DFT results

When gaseous ReO2Br (name: bromodioxorhenium) is calculated with ωB97M-V//ωB97X-D3(BJ), the weight of Re-centered 5d orbitals in the vertical-ionization hole orbital is 66 %, the weight of Re-centered 6s orbitals in the vertical-ionization hole orbital is 24 %, the weight of O-centered 2p orbitals in the vertical-ionization hole orbital is 9 % and the RMS radius of the orbital vacated by vertical ionization is 1.3 Å. When gaseous ReOF2 (name: difluorooxorhenium) is calculated with ωB97M-V//ωB97X-D3(BJ), the weight of Re-centered 5d orbitals in the vertical-ionization hole orbital is 67 %, the weight of Re-centered 6s orbitals in the vertical-ionization hole orbital is 28 % and the RMS radius of the orbital vacated by vertical ionization is 1.3 Å. We ran ωB97M-V//ωB97X-D3(BJ) on gaseous ReOCl3 (name: trichlorooxorhenium) and found that its weight of Re-centered 5d orbitals in the vertical-ionization hole orbital is 55 %, its weight of Cl-centered 3p orbitals in the vertical-ionization hole orbital is 36 %, its weight of O-centered 2p orbitals in the vertical-ionization hole orbital is 6 % and its RMS radius of the orbital vacated by vertical ionization is 1.8 Å.